| crystal | space group | theory | result |
|---|---|---|---|
| Rb₂SnBr₅Cl | I4mm | r2SCAN+rVV10 | hole effective mass in the ab plane 0.95 mₑ; mh* along c 13 mₑ |
| RbInBr₂ | P4/mmm | r2SCAN+rVV10 | hole effective mass in the ab plane 0.34 mₑ; mh* along c 0.33 mₑ |
| ZnNiCrO(PO₄)₂ | Pnma | r2SCAN+U | mh* along b 1.8 mₑ; mh* along c 15 mₑ; mh* (∥ a) 37 mₑ |
| Lu2O2Se | P-3m1 | r²SCAN | hole effective mass in the ab plane 0.50 mₑ; mh* along c 5.5 mₑ |
| CsRbSiO₂S | C2/m | r2SCAN+rVV10 | valence-band hole effective mass at an angle of 14° to the reciprocal axis a* 9.2 mₑ; hole effective mass at 14° from the c axis 12 mₑ; mh* along b 25 mₑ |
| C₃H₄N₄ | P1̄ | r2SCAN+rVV10 | hole mass along an axis tilted 17° from [111̄] 0.98 mₑ; hole mass along an axis tilted 23° from [11̄0] 2.0 mₑ; hole mass along an axis tilted 8° from [101] 13 mₑ |
| K₄Ge(P₂S₆)₂ | C2/c | r2SCAN+rVV10 | hole mass along an axis tilted 2° from [101̄] 1.9 mₑ; valence-band hole effective mass at an angle of 27° to the reciprocal axis a* 4.3 mₑ; mh* along b 7.3 mₑ |
| MnSO4 | P-1 | r2SCAN+U | mh* (6° from b) 1.5 mₑ; hole mass along an axis tilted 26° from [11̄1] 9.9 mₑ; mh* (18° from c*) 20 mₑ |
| C4H10Cl4MoO2 | Cc | r2SCAN+rVV10 | mh* (6° from a) 21 mₑ |
| SrFeF₆ | P1̄ | r2SCAN+U | hole mass along an axis tilted 10° from [011] 1.2 mₑ; hole mass along an axis tilted 23° from [11̄1] 4.0 mₑ |
| potassium hexafluorogallate (K₃GaF₆) | R3̄ | r²SCAN | hole effective mass in the ab plane 25 mₑ; mh* along c 29 mₑ |
| Ra₂US₄ | Pbam | r2SCAN+rVV10 | mh* along c 1.1 mₑ; mh* (∥ a) 35 mₑ |